Simulation summary

Calculations on an O atom (bonded to 1 In, 1 Ga and 1 Zn; to 2 In, 1 Ga and 1 Zn without the defect; 2.71 Å from the defect) at interstitial H (charge -1; as a hydroxyl; nearest metals In at 2.7 Å, In at 2.8 Å, In at 2.9 Å, Ga at 2.9 Å and Ga at 2.9 Å) in amorphous In-Ga-Zn oxide (In:Ga:Zn = 2:1:1) with r²SCAN (remark: such values missed their lab check; a learned potential made the glass; metals trap two of the electrons, and in HSE06 such forms are almost never as stable as charge +1; includes a lasting rearrangement of the glass) yield a quadrupole coupling C_Q of ¹⁷O of -4.16 MHz and a field-gradient asymmetry η of 0.60.
With r²SCAN, we obtain for a freestanding (100) thin film (t = 0.8 nm) of CuAl₂ (space group I4/mcm, no. 140) ([010] transport at 300 K, 8-atomic-layer slab with two Al-terminated surfaces, each cleaved 1.09 Å above the underlying Al layer, top side carrying an ordered F adlayer of 3.5 × 10¹⁴ atoms/cm²) (remark: not checked against measurements) a ballistic conductance per width (Fermi level shifted by -0.2 eV) of 7.51 G₀/nm, a ballistic conductance per width (Fermi level shifted by -0.1 eV) of 7.41 G₀/nm, a ballistic conductance per width (Fermi level shifted by +0.1 eV) of 7.94 G₀/nm and a ballistic conductance per width (Fermi level shifted by +0.2 eV) of 7.83 G₀/nm.
Calculations on an In atom (bonded to 6 O; 3.97 Å from the defect) at an O vacancy (charge 0; the missing O was bonded to 1 In, 1 Ga and 2 Zn; nearest metals Ga at 1.5 Å, Zn at 1.5 Å, In at 2.2 Å, Zn at 2.5 Å and Zn at 3.6 Å) in a-InGaZnO₄ (cooling rate 3 K/ps) with r²SCAN (remark: not checked against measurements; a learned potential made the glass; with the core hole its sign may differ) yield an initial-state In 1s binding-energy shift (relative to its element's mean in the defect-free film) of 0.35 eV and an initial-state In 1s binding-energy shift (relative to the same atom without the defect) of 0.21 eV.
With detailed balance with unit sticking on r²SCAN+rVV10//rev-vdW-DF2, we obtain for SiCl₃I* on mixed Ru/Si-terminated RuSi(110) (CsCl structure) (remark: the same calculation in rev-vdW-DF2 missed its lab check on binding energies) a log10 of the desorption rate constant in s⁻¹ (200 °C) of 8.4, a log10 of the desorption rate constant in s⁻¹ (300 °C) of 9.8 and a log10 of the desorption rate constant in s⁻¹ (400 °C) of 10.7.
Calculations on cleavage of the CF₃–Br bond in gas-phase CF₃Br with PBE0-D3(BJ)//ωB97X-D3(BJ) (remark: not checked against measurements) yield a bond dissociation energy at 0 K of 2.91 eV.
With LAK ΔSCF on r²SCAN geometries, we obtain for an In atom (neighbours O at 2.12, 2.15, 2.16, 2.22, 2.38 and 2.63 Å; nearest metal Ga at 3.00 Å; 2.86 Å from the defect) at an O vacancy (charge +2; the missing O was bonded to 3 In; nearest metals In at 2.4 Å, In at 2.6 Å, In at 2.9 Å, In at 2.9 Å and Zn at 3.2 Å) in amorphous multicomponent oxide with In, Ga and Zn cations in a mole ratio of 10:1:1 (remark: not checked against measurements; a learned potential made the glass; without the cell's charged background, about 0.2 eV higher per unit of positive charge) a core-level In 3d binding-energy shift (relative to its element's mean in the defect-free film) of 1.01 eV.
Calculations on the Si–N bond-breaking reaction between OH⁻ and a cluster mimicking silicon nitride (Si(NH₂)₂F-NHSiH₃) under aqueous conditions (associative pathway, 4 additional explicit waters, etchant concentration 1 mol/L) with r²SCAN-D4/SMD//B3LYP-D4 (remark: this method missed its lab check; the change with temperature is unreliable; ωB97M-V's Si-N barriers are far below those from measured etch rates) yield a log10 of the Eyring rate per bond in s⁻¹ (80 °C, 1 mol/L of etchant) of 4.3.
With HSE06, we obtain for O-deficient site (V_O) with added Se close to the a-Al₂O₃/a-InGaZnO₄ interface (0.6 Å into the a-Al₂O₃ from interface 1) (remark: one site in one model) a net spin moment (charge state +2) of 0.00 μB, a length of the Se atom's shortest bond, to O (charge state +2) of 1.829 Å and an intrinsic atomic orbital (IAO) charge of the Se atom (charge state +2) of 0.30 e.
Calculations on an In atom (with a share of the trapped electrons; neighbours O at 2.12, 2.12, 2.17 and 2.21 Å; nearest metal Ga at 2.83 Å; 1.94 Å from the defect) at an O vacancy (charge 0; the missing O was bonded to 1 In, 2 Ga and 1 Zn; nearest metals Ga at 1.5 Å, In at 1.9 Å, Zn at 2.0 Å, Ga at 2.4 Å and In at 3.2 Å) in amorphous multicomponent oxide with In, Ga and Zn cations in a mole ratio of 2:1:3 with HSE06 ΔSCF on r²SCAN geometries (remark: not checked against measurements; a learned potential made the glass) yield a core-level In 3d binding-energy shift (relative to its element's mean in the defect-free film) of -0.40 eV.
With PBE0-D3(BJ)/SMD//B3LYP-D4, we obtain for Si–O bond cleavage in Si(OH)₃-OAl(OH)₂(H₂O) (aluminum silicate cluster model) by OH⁻ in aqueous solution (3 additional explicit water molecules, 1 M etchant, associative pathway, not the lowest path found) (remark: this method missed its lab check; the metal has fewer neighbors than in many solids, so may react far more easily than its film; the metal may hold too few waters; forms with a further bridge, which can be much lower, were left out) a Gibbs energy barrier at 25 °C (largest rise from the reactants or any minimum reached first) of 113.2 kJ/mol.
Calculations on bis(cyclopentadienyl)ruthenium adsorbed on a full inhibitor layer of trimethoxy(propyl)silane (bound by Si(nPr)(OMe)3 + H* → SiC5H13O2* + CH4O; 2.8 per nm²), less one molecule per cell, on amorphous SiO₂ with 4.1 OH per 100 Å² of surface (cell footprint 1.45 nm²) with r²SCAN+rVV10 (remark: not checked against measurements; one patch of a glass that a learned potential made; the slab has a lower form) yield a molecular adsorption energy (negative if bound) of -0.73 eV.
Calculations on the reaction Ti(NMe2)4 → C8H23N4Ti* + H* (by C-H scission; Ti(NMe2)4 = tetrakis(dimethylamido)titanium) at a full inhibitor layer of acetylacetone (enol) (bound by Hacac → C5H7O2* + ½ H2; 2.5 per nm²), less one molecule per cell, on bare Ru(0001) (1.57 nm² cell) with r²SCAN+rVV10 (remark: not checked against measurements) yield a transition-state energy (relative to the separated reactants) of -0.47 eV, an activation barrier (from the adsorbed state) of 0.52 eV, a shift of the transition-state energy by the inhibitor (inhibited less uninhibited surface, each at its best site) of 2.87 eV and a reaction energy (from the separated reactants to the adsorbed products) of -1.07 eV.